DFT results

Calculations on fluorine interstitial close to the amorphous Al2O3/amorphous InGaZnO4 interface (6.3 Å into the amorphous InGaZnO4 from interface 2, bonded to 2 In at charge +1, bonded to 2 In + 1 Zn at charge -1, Fermi level at the VBM of amorphous InGaZnO4, against F2 molecules) with HISS (remark: one site in one model; not checked against measurements) yield an E^f (q = +1) of -3.61 eV and an E^f (q = 0) of -1.03 eV. Calculations on the gas-phase protolysis SiCl(CH3)(OH)2 + H2O → SiCl(OH)3 + CH4 with ωB97X-D3(BJ) yield a length of the reacting Si–C bond in the first reactant of 1.84 Å, a Mayer bond order in reactant 1 of the Si–C bond involved in the reaction of 1.17, a Hirshfeld atomic charge on silicon in reactant 1 of 0.48 e, a reacting H-O bond distance in reactant 2 of 0.96 Å and a H–O Mayer bond order in the second reactant (reacting bond) of 1.00. Calculations on a Ca atom occupying a Hf lattice site in HfO2 (hafnium oxide) (space group P4_2/nmc, tetragonal) with DD-RSH-CAM yield a magnitude of the Ca displacement from its lattice site for defect charge 0 of 0.10 Å. Calculations on a Li–Al defect pair (Li_Zn–Al_Zn) in InGaZnO4 (IGZO) (space group P2/m, monoclinic) (Ga and Zn ordered in rows, charge +1, spin 1/2, about C1 symmetry, nucleus: In with 6 O at 2.15 to 2.26 Å, 3.12 Å from the atom with the most spin) with DD-PBE0 on HSE06 geometries (remark: the isotropic part lacks core polarization) yield a ¹¹⁵In isotropic hyperfine constant of -15.3 MHz and an axial hyperfine parameter b for indium-115 (with A∥ = a + 2b) of -0.53 MHz. Calculations on the reaction HF(g) → F(surface) + 1/2 H2(g) on Si(111), with one F on each top Si atom, after adsorbing 5.2 F per nm² (1.15 nm² cell) with HSE06//r²SCAN+rVV10 (remark: r2SCAN+rVV10 missed its lab check on metals; a rebuilt layer, which a real surface needn't reach) yield a mean energy change of the reaction on going from zero to this coverage of -0.84 eV. Calculations on a C atom (bonded to O and 2 C, and to O of the surface) of intact adsorbed hexafluoroacetylacetone (enol) on hydroxylated hexagonal La2O3(0001), with 10.0 OH per nm² (coverage 0.83 per nm²) with r²SCAN ΔSCF on r²SCAN+rVV10 geometries (remark: not checked against measurements; one of several forms of this termination; the surface is metastable, as it has a lower form; a bond of the surface opens; a little less sure, as it converged slowly) yield a C 1s binding energy shift relative to C bonded to O and 2 C in gas-phase Hhfac (heavy-atom neighbors at 1.23, 1.43 and 1.54 Å) of -2.45 eV and a final-state (screening) part of the C 1s shift (relative to C bonded to O and 2 C in gaseous Hhfac, 1.23, 1.43 and 1.54 Å from its heavy neighbours) of -1.07 eV. With RPBE on r²SCAN+rVV10 geometries, we obtain for a shorted TiN/PbZr0.5Ti0.5O3/TiN ferroelectric capacitor (tetragonal P4mm film, all layers (001)-oriented) (17 cation planes thick, ending in (Zr,Ti)O2, ordered alloy, rock-salt TiN strained to fit the film, abrupt single-domain model) (remark: the same calculation in HSE06 missed its lab check; the electrode is strained by up to 5.5%; carriers spilled into the film in r2SCAN+rVV10, so barriers and fields reflect a pinned band edge, not the interface) a Schottky barrier for electrons ΦBn (P away from the contact) of 0.21 eV, an n-type SBH (polarization into the interface) of -0.33 eV, a Φp (P pointing away from the interface) of 2.28 eV and a hole Schottky barrier height with polarization pointing toward the interface of 2.82 eV. With DFT (r2SCAN), we obtain for an O atom (bonded to 3 Ga at 1.82 to 1.95 Å) in amorphous Ga2O3 (defect-free, quenched sample 7) (remark: such values missed their lab check; a learned potential made the glass) a ¹⁷O NMR quadrupolar coupling parameter C_Q of 6.27 MHz and an EFG asymmetry parameter η of 0.27. Calculations on a C atom (in C4H10O2P; bonded to 2 H, C and P) of reacted BuPO3H2 (split into C4H10O2P (on W) and OH (on W)) on clean W(110) (coverage 0.67 per nm²) with RPBE ΔSCF on r²SCAN+rVV10 geometries (remark: not checked against measurements; other products may be lower) yield a core-level C 1s binding-energy shift (relative to C bonded to 2 H, C and P in gaseous BuPO3H2, after adding the adsorbate-free surface's work function) of -1.26 eV. With HSE06 on r²SCAN geometries, we obtain for an In atom (bonded to 5 O; 3.29 Å from the defect) at an O vacancy holding two H (charge +2; as one H on metal and a hydroxyl; the missing O was bonded to 1 In, 1 Ga and 1 Zn; nearest metals Ga at 1.7 Å, In at 2.3 Å, Zn at 2.4 Å, In at 3.3 Å and Zn at 3.4 Å) in amorphous indium gallium zinc oxide with an atomic ratio of In:Ga:Zn = 2:1:2 (remark: such values missed their lab check, which had only other elements; a learned potential made the glass) a QCC C_Q for In-115 of 107 MHz. With DD-PBE0, we obtain for an O vacancy in amorphous In-Ga-Sn-Zn oxide (In:Ga:Sn:Zn = 2:1:1:2) (mean over sites) (remark: a learned potential made the glass; not checked against measurements; some of its traps are shallow in r2SCAN, and may ionise in a larger cell) a (0/2+) level's depth below the conduction band minimum of -0.03 eV, a trap depth below EC of the (+2/0) level, after any downhill migration hop in each charge state of -0.22 eV and a thermodynamic +2/0 transition level measured down from the CBM, both charges on a single site of 0.13 eV. Calculations on H at an interstitial site in amorphous In-Si-Zn oxide (In:Si:Zn = 3:1:2 at. ratio) (145-atom sample no. 6) with DFT (r2SCAN) (remark: a learned potential made the glass; the activation energy is too high, to judge by measurements on In-Ga-Zn oxides) yield a percolation threshold energy for long-range hopping above the most stable site, charge state +1 of 1.12 eV.